crystal & case & theory & remark & result \\
\hline
amorphous InGaZnO$_4$ generated with a cooling rate of 270 K/ps & In atom (with a share of the trapped electrons; neighbours O at 2.16, 2.22, 2.23 and 2.34 Å; nearest metal Zn at 2.61 Å; 1.88 Å from the defect) at an O vacancy with one H 3.6 Å away (charge -1; as H on metal; the missing O was bonded to 2 In and 1 Ga; the metals nearest to the vacant site are Zn at 1.5 Å, In at 1.9 Å, Zn at 2.1 Å, Zn at 2.6 Å and Ga at 3.0 Å) & r²SCAN & such values missed their lab check, which had only other elements; a learned potential made the glass; metals trap two of the electrons, and in HSE06 such forms are almost never as stable as charge +1; includes a lasting rearrangement of the glass & ¹¹⁵In C_Q -383 MHz; electric field gradient asymmetry parameter 0.49 \\
3C-silicon carbide & Va$_\text{Si}$–P$_\text{Si}$ complex, 3C polytype, charge -1, spin 1, about Cs symmetry, nucleus: Si with 4 C at 1.83 to 1.91 Å, 3.66 Å from the atom with the most spin, mean of 2 alike & HSE & - & spin density integrated over the atom's Voronoi cell 0.009 electrons; s-orbital spin population in the atom's PAW sphere -0.002 electrons; l = 1 component of the spin population in the atom's PAW sphere -0.005 electrons; integrated d spin density inside the atomic PAW sphere 0.009 electrons \\
a-InZnO (In:Zn = 1:2) & O atom (bonded to 3 In and 1 Zn; 3.52 Å from the defect) at interstitial H (charge -1; as a hydroxyl; nearest metals In at 2.4 Å, Zn at 2.5 Å, Zn at 2.5 Å, In at 2.6 Å and Zn at 3.4 Å) & r²SCAN & such values missed their lab check; a learned potential made the glass; it may ionize in a larger cell; metals trap two of the electrons, and in HSE06 such forms are almost never as stable as charge +1 & electric quadrupole coupling constant C_Q of the O-17 nucleus -2.63 MHz; electric field gradient asymmetry parameter 0.88 \\
amorphous In-Ga-Zn oxide (In:Ga:Zn = 1:2:1) & O atom (bonded to 2 In, 1 Ga and 1 Zn; 2.87 Å from the defect) at interstitial H (charge +1; as a hydroxyl; nearest metals Ga at 2.3 Å, Ga at 2.6 Å, In at 2.7 Å, Ga at 2.8 Å and In at 3.0 Å) & r²SCAN & not checked against measurements; a learned potential made the glass; without the cell's charged background, about 0.2 eV higher per unit of positive charge; with the core hole its sign may differ & initial-state O 1s core-level shift (CLS) from the mean O binding energy in the defect-free film 0.01 eV; O 1s binding energy shift without final-state effects, relative to the same atom in the absence of the defect 0.19 eV \\
the reaction Ni(CH3N(CH2)CH2CH(CH3)O)(dmap)* → Ni(dmap)* + CH3N(CH2)CH2CH(CH3)O* on Ni(111) & dmap: 1-dimethylamino-2-propoxide & RPBE//rev-vdW-DF2 & this method puts whole depositions too far uphill & reaction energy for separately adsorbed reactants and products -0.49 eV \\
a-InZnO (In:Zn = 5:1) & In atom (bonded to 5 O; to 6 O without the defect; 2.71 Å from the defect) at interstitial H (charge -1; as H on metal; nearest metals In at 1.7 Å, In at 1.8 Å, In at 2.7 Å, Zn at 3.4 Å and Zn at 3.6 Å) & HSE06 on r²SCAN geometries & such values missed their lab check, which had only other elements; a learned potential made the glass; usually not the lowest form at this charge & ¹¹⁵In C_Q 141 MHz \\
amorphous Si3N4 with 4.3 F and 4.3 NH per nm² & C atom (in C2H3O2; bonded to 2 O and C) of reacted acetic acid (split into C2H3O2 (on Si) and H (on N)), coverage 0.86 per nm² & r²SCAN ΔSCF on r²SCAN+rVV10 geometries & its lab check passed, but had no case like this; one small patch, and a learned potential made the glass; the surface is metastable, as it has a lower form; other products may be lower; less sure, as electrons probably drifted into a level that the hole pulls down & E$_B$(C 1s) (adsorbate-free surface E$_{vac}$ = 0, calibrated to one experimental line) 294.00 eV \\
N at the bcc W Σ19(116)[1$\bar{1}$0] STGB & segregant areal density 1.62 nm^-2 & RPBE & the same calculation in r2SCAN missed its lab check & segregation energy at the most stable site, relative to the most stable site in bulk W (negative = bound) -2.57 eV \\
a-InGaO (In:Ga = 3:1) & O atom (bonded to 2 In and 2 Ga; 3.50 Å from the defect) at an O vacancy (charge +2; the missing O was bonded to 3 In; nearest metals In at 2.5 Å, In at 2.6 Å, In at 2.9 Å, Ga at 3.1 Å and In at 3.2 Å) & r²SCAN & not checked against measurements; a learned potential made the glass; includes a lasting rearrangement of the glass; without the cell's charged background, about 0.2 eV higher per unit of positive charge; with the core hole its sign may differ & initial-state O 1s core-level shift (CLS) from the mean O binding energy in the defect-free film 0.42 eV; O 1s binding energy shift without final-state effects, relative to the same atom in the absence of the defect 0.07 eV \\
H_i in the interfacial region of Al$_2$O$_3$ on Ge(001) & 2.2 Å into the Ge from interface 2, the lower (001) face of Ge against Al2O3, bonded to 1 O at charge +1, bonded to 1 Ge at charge -1 & HISS & one site in one model; shallow levels aren't counted; its depth differs with its charge & equilibrium charge state for any Fermi level position in the Ge gap 1 e \\
wurtzite aluminum nitride & Mg$_\text{Al}$, total spin moment of 1 μB in the 0 charge state and 0 μB in the -1 charge state & DD-r²SCAN + one-dimensional multiphonon theory with HSE06 coupling & from an extrapolated curve; near or past the s-wave limit, so it only shows fast capture; such values missed their lab check badly, and real capture can be far faster & σ$_p$(T = 300 K) for direct multiphonon capture of a hole at a defect of charge -1 3.9e-13 cm² \\
elementary step N$_2$H$_4$* → NH$_2$NH* + H* on the Rh(111) surface precovered by 2.5 Me-amd nm⁻² & 1.57 nm² cell, Me-amd: N,N'-dimethylacetamidinate & RPBE//rev-vdW-DF2 & - & forward activation barrier from the adsorbed reactant 0.96 eV; transition-state energy relative to the separately adsorbed products 1.05 eV \\
elementary step CHCCHCHC* + * → CCHCHC* + CH* on Al-terminated Ni$_2$Al$_3$(10$\bar{1}$1) & - & rev-vdW-DF2 & this method missed its lab check & forward activation barrier from the adsorbed reactant 1.36 eV \\
monoclinic zirconia & Cl$_\text{O}$–C$_\text{O}$ complex, energetically preferred configuration in each charge state & r²SCAN & one charge would lose its carrier to a band; not checked against measurements & double acceptor level (2−/1−) above E$_v$ 4.22 eV; pressure coefficient of the energy separation from the VBM up to the (-1/-2) level -80 meV/GPa; pressure dependence of the (-1/-2) level depth below E$_C$, d(E$_C$ − E$_T$)/dP 81 meV/GPa \\
hydroxylated w-ZnO(0001) with a bridging OH coverage of 5.6 nm⁻² & surface Zn atom (bonded to 3 O, and to C of the adsorbate; 1.0 Å below the adsorbate-free surface's top heavy atom) beside reacted AlEt3 (split into C4H10Al (on O) and C2H5 (on Zn)), surface concentration Γ = 0.92 nm⁻² & r²SCAN ΔSCF on r²SCAN+rVV10 geometries & its lab check passed, but had no case like this; the slab has an unscreened polarization field; the slab's own field lowers the top's lines by roughly 0.2 eV against the substrate's; its calibration, in a metal, may not carry over; other products may be lower & E$_B$(Zn 2p3/2) (adsorbate-free surface E$_{vac}$ = 0, calibrated to one experimental line) 1023.74 eV \\
CH$_2$* + CH* formation from CH$_2$CH* on the (210) plane of HfSi with a terminating Si layer (unit cell edges b < c < a) & - & optB88-vdW//rev-vdW-DF2 & not checked against measurements & reaction energy for separately adsorbed reactants and products -0.01 eV \\
a-GaZnO (Ga:Zn = 2:1) & O atom (neighbours Ga at 1.86 Å (which has 4 O), Ga at 1.88 Å (4 O), Zn at 1.95 Å (4 O); 2.94 Å from the defect) at an O vacancy (charge +2; the missing O was bonded to 2 Ga and 1 Zn; nearest metals Ga at 2.3 Å, Ga at 2.5 Å, Ga at 2.6 Å, Zn at 3.1 Å and Ga at 3.4 Å) & r²SCAN ΔSCF & not checked against measurements; a learned potential made the glass; without the cell's charged background, about 0.2 eV higher per unit of positive charge & O 1s core-level binding energy shift relative to the O average in the defect-free film -0.48 eV \\
hydrolytic splitting of the Ge–Ge bond of the Ge model cluster GeH$_2$(OH)-GeH$_3$ in water with the help of NH$_3$ & 3 extra explicit H2O, [etchant] = 1 M, associative pathway & ωB97M-V/SMD//B3LYP-D4 & this method missed its lab check; ωB97M-V's barriers for Ge and SiGe are far above those from measured etch rates & Gibbs energy of activation at 25 °C taken as the largest increase from the reactants or any preceding minimum 116.9 kJ/mol; log10 of the pseudo-first-order Eyring rate constant per bond in s⁻¹ at 25 °C and 1 mol/L etchant -7.7; decimal logarithm of the second-order Eyring rate coefficient per bond in dm³ mol⁻¹ s⁻¹ at 25 °C and infinite dilution -7.7 \\
amorphous LaAlO3 & reaction Al-O + H2S → Al-SH + H-O of one molecule with one Al-O bond, at one 1.73 Å bond picked for a low transition state, with the attacked Al bonded to 4 O, and the leaving O to 2 Al and 1 La at angles of 114° and 138° to the bond & PBE0-D3(BJ) on r²SCAN+rVV10 geometries & not checked against measurements; a learned potential made the glass; other bonds change too; the search is unsure in glasses with a metal; includes a lasting rearrangement of the glass & insertion energy of the intact molecule from the gas phase to a site beside the bond in the empty glass 0.79 eV \\
the aqueous cleavage of the Si-O bond of SiH2(OSiH3)-OSiH3 (a cluster model of hydrogen silsesquioxane) by F⁻ & 3 further explicit waters, etchant at 1 mol/L, associative path & DLPNO-CCSD(T)/CBS//B3LYP-D4 plus ωB97M-V/SMD solvation & this method missed its lab check; the change with temperature is unreliable; rough, as its top isn't a saddle & log10 of the pseudo-first-order Eyring rate constant per bond in s⁻¹ at 80 °C and 1 mol/L etchant 0.7 \\
bond scission step c-[C(CH$_3$)(SiH$_2$)CHCHCHCH]* → c-[C(CH$_3$)(SiH)CHCHCHCH]* + H* on the Sc/Si termination of ScSi(010) (lattice constants c < a < b) & - & RPBE//rev-vdW-DF2 & not checked against measurements & reaction energy for separately adsorbed reactants and products -0.07 eV \\
wurtzite AlN with Ga on 12.5% of the cation sites and Y on 12.5% of the cation sites & stress-free, one quasi-random Al36Ga6Y6N48 cell, uniform polarization reversal through the layered hexagonal structure & r²SCAN & not checked against measurements & polarisation switching barrier 253.1 meV per formula unit; relative energy of the reversed state (initial state = 0, dopants not redistributed) -1.9 meV per formula unit \\
polar orthorhombic (Pca21) ZrO2 with Er on 6.25% of the cation sites and compensating vacancies on 1.56% of the O sites & (001) film at +2% biaxial strain, one quasi-random Zr30Er2O63 cell, uniform polarization reversal with oxygen crossing the cation planes, through Pbcm & LDA & the same calculation in r2SCAN+rVV10 missed its lab check; real films switch at far lower fields & intrinsic coercive field from max. dE/dP along the path, forward switching 14.9 MV/cm; intrinsic coercive field from max. dE/dP along the path, backward switching 14.1 MV/cm \\
amorphous oxide with a metal composition of In:Ga:Zn = 5:1:6 & O atom (bonded to 3 In; 2.65 Å from the defect) at an O vacancy holding one H (charge -1; as H on metal; the missing O was bonded to 3 In and 1 Ga; nearest metals In at 2.2 Å, In at 2.6 Å, Ga at 2.7 Å, In at 2.8 Å and In at 3.3 Å) & LAK on r²SCAN geometries & such values missed their lab check; a learned potential made the glass; it may ionize in a larger cell; metals trap two of the electrons, and in HSE06 such forms are almost never as stable as charge +1 & electric quadrupole coupling constant C_Q of the O-17 nucleus 3.98 MHz \\